Compound & Symmetry & Method & Result \\
\hline
AgAu5Al2 & Immm & DFT (r2SCAN) & nearest neighbours (Au–Al) 2.52 Å; nearest neighbours (Ag–Au) 3.01 Å \\
Y₂AsO & R3̄m & DFT (r2SCAN) & nearest neighbours (Y–O) 2.55 Å; nearest neighbours (Y–As) 2.78 Å \\
Ba₂ScTaSe₆ & R3̄m & r2SCAN+rVV10 & nearest neighbours (Ta–Se) 2.52 Å; nearest neighbours (Sc–Se) 2.59 Å; nearest neighbours (Ba–Se) 3.58 Å \\
Ba₈CuAu₃ & R3̄m & r2SCAN+rVV10 & nearest neighbours (Ba–Cu) 3.22 Å; nearest neighbours (Ba–Au) 3.24 Å \\
Mg2WRh5B2 & P4/mbm & DFT (r2SCAN) & nearest neighbours (Rh–B) 2.14 Å; nearest neighbours (W–Rh) 2.64 Å; nearest neighbours (Mg–B) 2.73 Å \\
ZnScInTe₃ & Pnma & r2SCAN+rVV10 & nearest neighbours (Zn–Te) 2.62 Å; nearest neighbours (Sc–Te) 2.95 Å; nearest neighbours (In–Te) 3.41 Å \\
Y₂Ni₃Sn₅ & Cmc2₁ & DFT (r2SCAN) & nearest neighbours (Ni–Sn) 2.53 Å; nearest neighbours (Y–Ni) 2.76 Å; nearest neighbours (Y–Sn) 3.11 Å \\
BaEu2VO5 & Immm & r2SCAN+U & nearest neighbours (V–O) 1.89 Å; nearest neighbours (Eu–O) 2.39 Å; nearest neighbours (Ba–O) 2.91 Å \\
InCmS₃ & Pmc2₁ & DFT (r2SCAN) & nearest neighbours (In–S) 2.49 Å; nearest neighbours (Cm–S) 2.81 Å \\
UAuSn & P6₃/mmc & DFT (r2SCAN) & nearest neighbours (Au–Sn) 2.74 Å; nearest neighbours (U–Au) 3.33 Å \\
Y6CTe3Se2 & C2/m & r2SCAN+rVV10 & nearest neighbours (Y–C) 2.53 Å; nearest neighbours (Y–Se) 2.86 Å; nearest neighbours (Y–Te) 3.05 Å \\
Hf₄AlSnN₂ & P6̄m2 & DFT (r2SCAN) & nearest neighbours (Hf–N) 2.24 Å; nearest neighbours (Hf–Al) 2.93 Å; nearest neighbours (Hf–Sn) 3.02 Å \\
Cs₂Ce₄Cu₄S₉ & C2/m & DFT (r2SCAN) & nearest neighbours (Cu–S) 2.27 Å; nearest neighbours (Ce–S) 2.80 Å; nearest neighbours (Cs–S) 3.44 Å \\
MnPdRh₂S₈ & P2/m & DFT (r2SCAN) & nearest neighbours (S–S) 2.09 Å; nearest neighbours (Rh–S) 2.39 Å; nearest neighbours (Pd–S) 2.49 Å; nearest neighbours (Mn–S) 2.52 Å \\
CaCo₃Si₂ & P6/mmm & DFT (r2SCAN) & nearest neighbours (Co–Si) 2.30 Å; nearest neighbours (Ca–Si) 2.99 Å \\
Na₄GaRh₃S₈ & R3̄m & DFT (r2SCAN) & nearest neighbours (Rh–S) 2.40 Å; nearest neighbours (Ga–S) 2.46 Å; nearest neighbours (Na–S) 2.80 Å \\